Calculated properties

At the ωB97M-V//ωB97X-D3(BJ) level, the gas-phase dissociation TaCl5(PMe3) → TaCl5 + PMe3 (remark: not checked against measurements) shows a bond cleavage energy at 0 K of 1.42 eV.

At the one-shot HSE06 on r²SCAN+rVV10 orbitals and geometries level, an unsupported (110) nanosheet of 12 cation layers taken from cubic rock-salt GaN (Fm-3m) (bare) (remark: not checked against measurements; it may have no barrier to the lower form; only metastable) shows a surface energy (mean of both faces) of 1.27 J m⁻² and a formation energy E_f with respect to bulk wurtzite (P63mc) of 1138.0 meV per cation.

At the transition-state theory on rev-vdW-DF2//r²SCAN+rVV10 (no better than guessing on published processes) level, the initial uptake of HfI4 after the inhibitor acetylacetone (enol) (100 Pa; a full layer wherever it stays) on clean W(110) vs. amorphous SiO2 with 4.1 OH/nm² (precursor at 10 Pa) (remark: this method missed its lab check on sticking probabilities; first steps on ideal surfaces, not a film's selectivity; one patch of a glass that a learned potential made; the limits are for a further step that takes 1 s or no time; the reference surface relaxed to a lower form; the slab has a lower form; this approach missed its lab check on selectivity) shows a lower limit of log10 of the uptake-rate ratio W(110)/SiO2 at 350 °C of -17.5 and a log10(uptake rate on W(110) / uptake rate on SiO2) at 350 °C, upper limit of -15.1.

At the r²SCAN+rVV10//rev-vdW-DF2 level, the reaction dmpd* → CH3C(CH)CHC(CH2)CH3* + H* on Ru(0001) (dmpd: 2,4-dimethylpentadienyl) (remark: not checked against measurements) shows a ΔE of reaction with adsorbates at infinite separation of -0.46 eV.

According to HSE06, CH at the S site of a free-standing CdI2-type (1T) HfS2 monolayer (remark: depends on the cell's size; not checked against measurements) has a formation energy when neutral (from graphite, H2 gas and α-S) of 4.14 eV.

According to r²SCAN on r²SCAN+rVV10 geometries, one HF molecule in 7 at.% F-doped silica glass (SiOF) modeled as Si36F8O68 (at one cell's lowest site, centred 2.54 Å from the nearest atom of the undisturbed glass, closest contact H to F 1.69 Å) (remark: not checked against measurements; the glass is a bond-switching model) has a solution energy E_sol (gas-phase reference, negative = bound) of -0.34 eV.

At the r²SCAN+rVV10 on r²SCAN geometries level, (111) cleavage through a layer of substitutional Be on Cu sites in cubic copper (Cu) in Fm-3m, cubic (4.52 Be per nm² or 1 per 4 primitive cells of the plane, neutral cell, cut between atomic planes 2.06 Å apart) (remark: not checked against measurements) shows a W_sep(with Be) − W_sep(pure) per Be atom for rigid cleavage of 0.11 eV, an ideal cleavage strength (rigid separation, estimated at the opening where the r2SCAN stress peaks) of 24.7 GPa and a relative change in peak traction compared with the pure crystal, estimated at the r2SCAN peak opening of 2.9 %.

According to rev-vdW-DF2//r²SCAN+rVV10, butylamine adsorbed on clean W(110) (1.13 nm² cell) (remark: this method missed its lab check on desorption) has a ΔE_ads for the molecularly adsorbed state (negative = stable) of -1.60 eV.

According to HSE06 on r²SCAN+rVV10 geometries, Er-doped tetragonal (P42/nmc) Hf0.5Zr0.5O2 with Er on 6.25% of cation sites and compensating vacancies on 1.56% of O sites (clamped to the polar phase's (111) plane at +2% biaxial strain, in its own lowest orientation, one quasi-random Hf15Zr15Er2O63 cell) (remark: not checked against measurements; the tetragonal cell is distorted, and is tetragonal only on average; 4f levels left out) has a calculated energy gap (counting any defect levels) of 5.48 eV.

According to r2SCAN, the polar Pca2₁ phase of HfO2 with 6.25 cat.% Ce ((111) film at 0% biaxial strain, one quasi-random Hf30Ce2O64 cell, uniform polarization reversal with the polar and spacer layers swapping roles) (remark: not checked against measurements; another path to the same state is lower) has a ferroelectric switching barrier of 61.4 meV per formula unit.

At the PBEsol level, polar orthorhombic (Pca21) Hf0.5Zr0.5O2 with Ga on 12.5% of the cation sites and compensating vacancies on 3.12% of the O sites ((111) film at +2% biaxial strain, one quasi-random Hf14Zr14Ga4O62 cell, single domain, axis 1 the long one and 3 along the polarization as counted from fluorite) (remark: not checked against measurements; the polar phase is strongly distorted) shows an elastic stiffness constant C44 of 56 GPa, an elastic stiffness constant C55 of 39 GPa and an elastic stiffness constant C66 of 55 GPa.

At the r2SCAN level, Be-doped tetragonal (P42/nmc) Hf0.5Zr0.5O2 with Be on 6.25% of cation sites and compensating vacancies on 3.12% of O sites (stress-free, one quasi-random Hf15Zr15Be2O62 cell) (remark: the same calculation in r2SCAN+rVV10 missed its lab check; the tetragonal cell has distorted in this method) shows a total energy relative to the ferroelectric orthorhombic phase (Pca21) of -13.7 meV per formula unit.

At the HSE06 level, interstitial O2 in an amorphous In–Ga–Zn oxide with atomic ratio In:Ga:Zn = 1:3:6 (at a site beside a void where it rests at charge 0 as a triplet O2 molecule, with O bonded to Zn at 2.32 Å, and O bonded to no metal, Fermi level at the conduction band minimum, against O2 gas) (remark: a learned potential made the glass; not checked against measurements, and a related check on crystals missed; without dispersion; one site in one model; includes a lasting rearrangement of the glass) shows a formation energy in charge state -2 of -0.79 eV.

At the HISS level, H interstitial near the Ge(001) interface with GeO2 (1.7 Å into the amorphous GeO2 from interface 1, bonded to 1 O at charge +1, bonded to 1 H at charge -1, Fermi level at the VBM of Ge, against H2 molecules) (remark: one site in one model; not checked against measurements) shows a defect formation energy in charge state +1 of -0.18 eV.

According to HSE06 ΔSCF on r²SCAN geometries, an In atom (neighbours O at 2.10, 2.19, 2.28, 2.32 and 2.42 Å; H at 1.77 Å; nearest metal Ga at 3.10 Å; 1.77 Å from the defect) at interstitial H (charge -1; as H on metal; nearest metals In at 1.8 Å, In at 2.2 Å, Zn at 2.4 Å, In at 2.5 Å and In at 3.1 Å) in amorphous In-Ga-Zn oxide (In:Ga:Zn = 4:2:3) (remark: not checked against measurements; a learned potential made the glass; usually not the lowest form at this charge; without the cell's charged background, about 0.2 eV higher per unit of positive charge) has an In 3d core-level binding energy shift relative to the In average in the defect-free film of 0.20 eV.

At the transition-state theory on HSE06-D3(BJ)//r²SCAN+rVV10 level, the reaction PH3(g) + H* → PH2* + H2(g) (exchange with a surface group; the two bonds swap partners) at a surface Si atom on biaxially strained H-covered Si(001)-(2×1), ε = +1.5% (2.44 nm² cell) (remark: not checked against measurements) shows a log10 of the reaction rate per free site in s⁻¹ from the gas at 1 Torr and 400 °C of -10.9, a log10 of the reaction rate per free site in s⁻¹ from the gas at 1 Torr and 600 °C of -7.7, a log10 of the reaction rate per free site in s⁻¹ from the gas at 1 Torr and 800 °C of -5.6, a log10 of the reaction rate per free site in s⁻¹ from the gas at 1 Torr and 1000 °C of -4.1, a log10(k/s⁻¹) from the adsorbed state at 400 °C of -3.6 and a log10(k/s⁻¹) from the adsorbed state at 600 °C of 0.0.

According to HSE06, an O vacancy near the SiO2/polar-GaN interfaces (4.8 Å into the amorphous SiO2 from interface 2, the N face, (000-1), of GaN against SiO2, at a site bonded to 2 Si) (remark: one site in one model; a nearby site is lower; a lower state of another sort isn't counted; this method missed its lab check) has a +2/0 trap level above the GaN valence band edge of 1.19 eV, an energy from the +2/0 defect transition level up to the GaN CBM of 2.02 eV, an Et − Ev (+2/0), a-SiO2 of 2.22 eV and an energy from the +2/0 transition level up to the amorphous SiO2 CBM of 5.25 eV.

According to r2SCAN, a Zn atom (bonded to 4 O; to 5 O without the defect; 2.05 Å from the defect) at an O vacancy (charge 0; the missing O was bonded to 2 Ga and 1 Zn; nearest metals Ga at 1.4 Å, Ga at 1.5 Å, Zn at 2.1 Å, Ga at 2.8 Å and Ga at 3.7 Å) in In-Ga-Zn oxide (amorphous, 2:1:1 metal atomic ratio) (remark: such values missed their lab check; a learned potential made the glass) has a zinc-67 quadrupolar coupling C_Q of -41.6 MHz and a ηQ of 0.74.

At the RPBE on r²SCAN geometries level, tin hopping between interstitial positions in cubic zirconium nitride (ZrN) in Fm-3m, cubic (remark: not checked against measurements) shows a migration energy for three-dimensional diffusion of 2.75 eV, a solution energy at the highest saddle point, relative to bulk Sn of 14.57 eV, an energy cost of the true interstitial over the most stable form, where it replaces a host atom on its site of 2.40 eV and an activation energy for migration as a true interstitial, with no stop on a host atom's site of 0.36 eV.

According to harmonic transition-state theory on RPBE//rev-vdW-DF2, the reaction Cu(CH3CH(CH2)CH3)* → Cu* + CH3CH(CH2)CH3* on Al-terminated θ-CuAl2(001) has a decadic logarithm of the forward rate coefficient in s⁻¹ at 200 °C of 7.3, a decadic logarithm of the forward rate coefficient in s⁻¹ at 300 °C of 8.2 and a decadic logarithm of the forward rate coefficient in s⁻¹ at 400 °C of 8.8.

According to r2SCAN, an In atom (bonded to 6 O; 2.70 Å from the defect) at interstitial H (charge -1; as a hydroxyl; nearest metals In at 2.4 Å, In at 2.5 Å, In at 2.6 Å, In at 2.7 Å and In at 2.9 Å) in In-Ga-Zn oxide (amorphous, 10:1:1 metal atomic ratio) (remark: not checked against measurements; a learned potential made the glass; the structure isn't a minimum in HSE06; it may ionize in a larger cell; metals trap two of the electrons, and in HSE06 such forms are almost never as stable as charge +1; includes a lasting rearrangement of the glass; without the cell's charged background, about 0.2 eV higher per unit of positive charge; with the core hole its sign may differ) has an initial-state indium 1s core-electron binding energy minus its mean value in the film without defects of 0.21 eV and an initial-state In 1s core-level binding energy shift relative to the same atom in the defect-free structure of 0.24 eV.

According to r2SCAN, a Zn atom (bonded to 4 O; 3.47 Å from the defect) at an O vacancy holding one H (charge +1; as H on metal; the missing O was bonded to 3 Ga and 1 Zn; nearest metals Ga at 2.1 Å, Zn at 2.2 Å, Ga at 2.4 Å, Ga at 2.5 Å and Ga at 3.1 Å) in amorphous InGaZnO4 of low density (5.53 g/cm³) (remark: such values missed their lab check; a learned potential made the glass; the structure isn't a minimum in HSE06; the sign means little, as η is near 1) has a zinc-67 quadrupolar coupling C_Q of -18.6 MHz and a ηQ of 0.94.

According to PBEsol (partly with r²SCAN force constants) + T-matrix and Boltzmann transport, interstitial Cu in MgO in Fm-3m (charge +1, no free-carrier scattering, 1e20 defects/cm³, 300 K, relaxation-time approximation) (remark: the same calculation in r2SCAN missed its lab check on dopants that give free carriers; the defect's scattering is probably a little low; may not be converged in the phonon mesh; rough, as an atom is too loosely held to be harmonic) has a cut-off frequency below which phonon modes account for 50% of the lattice heat conduction of 6.3 THz and a phonon MFP Λ at κ_cum/κL = 50% of 22 nm.

According to r²SCAN-D4//ωB97X-D3(BJ), electron-impact ion-pair formation from gas-phase IrH2Cl2 giving IrH2Cl⁺ and Cl⁻ (remark: not checked against measurements) has a 0 K thermochemical limit for the reaction of 9.07 eV.

At the transition-state theory on ωB97M(2)//PBE0-D3(BJ) level, the gas-phase reaction WMe6 + NH3 → WMe5(NH2) + CH4 (remark: not checked against measurements; the barrier from the reactants' complex may be much higher) shows a lg(k′/s⁻¹) at 200 °C and 100 Pa coreactant partial pressure, pseudo-first-order of -5.1, a lg(k′/s⁻¹) at 300 °C and 100 Pa coreactant partial pressure, pseudo-first-order of -3.9 and a lg(k′/s⁻¹) at 400 °C and 100 Pa coreactant partial pressure, pseudo-first-order of -3.0.

According to RPBE//rev-vdW-DF2, the reaction H2O* + I* → HI* + OH* on Si-terminated NbSi2(10-12) (remark: not checked against measurements) has a ΔE of reaction with adsorbates at infinite separation of 0.59 eV.

According to scalar-relativistic r²SCAN, the isolated neutral Ne–Ni diatomic system (lowest electronic state found, the interaction energy over the bare nuclei's repulsion) (remark: not checked against measurements) has a Coulomb screening factor for atoms 1.6 Å apart of 0.000852, a Coulomb screening factor for atoms 1.8 Å apart of 0.000376, a Coulomb screening factor for atoms 2 Å apart of 0.000180, a Coulomb screening factor for atoms 2.2 Å apart of 9.46e-05, a Coulomb screening factor for atoms 2.4 Å apart of 5.2e-05 and a Coulomb screening factor for atoms 2.6 Å apart of 2.75e-05.

According to transition-state theory with Eckart tunneling on PW6B95-D3(BJ)//ωB97X-D3(BJ), the gas-phase abstraction Cu(iPr-amd) + CH3 → Cu(CH3CH(CH3)NC(CH3)NC(CH3)CH3) + CH4 (iPr-amd: N,N'-diisopropylacetamidinate) (remark: not checked against measurements; overstated, as the saddle lies below the reactants) has a log10(k∞/cm³ molecule⁻¹ s⁻¹) at 100 °C of -9.3, a log10(k∞/cm³ molecule⁻¹ s⁻¹) at 200 °C of -9.5, a log10(k∞/cm³ molecule⁻¹ s⁻¹) at 300 °C of -10.0 and a log10(k∞/cm³ molecule⁻¹ s⁻¹) at 400 °C of -10.4.

According to r2SCAN, slip by 1/6[11-2] on the (111) plane in cubic aluminum antimonide (AlSb) in F-43m, cubic (in the glide set, under 2% tensile biaxial strain in the plane) has a magnitude of the slip displacement vector of 2.573 Å.

At the PBEsol level, a random distribution of P on the Co sublattice of hexagonal cobalt (Co) in P63/mmc, hexagonal (3.1 per 100 lattice sites, begun with parallel moments) shows a density of 9.39 g/cc and a volume change relative to the perfect crystal with the same number of lattice sites (uncertainty at least 0.5 percentage points) of -0.2 %.

At the rev-vdW-DF2 level, CH2OH* → HCHO* + H* on Mo(110) (remark: this method missed its lab check) shows an activation energy from the adsorbed reactant of 0.64 eV.

According to transition-state theory on RPBE with r²SCAN+rVV10's prefactor, a single Ir adatom at an A-type step on Ir(111) with 50% Ti in the edge row, at every other site (remark: the same calculation in r2SCAN+rVV10 missed its lab check on barriers; the added element's arrangement is assumed) has a per-path rate constant for adatom hopping on the terrace at 25 °C of 27000 s⁻¹, a per-path rate constant for adatom hopping on the terrace at 100 °C of 1.1e+06 s⁻¹, a per-path rate constant for adatom hopping on the terrace at 250 °C of 7e+07 s⁻¹ and a per-path rate constant for adatom hopping on the terrace at 400 °C of 7.2e+08 s⁻¹.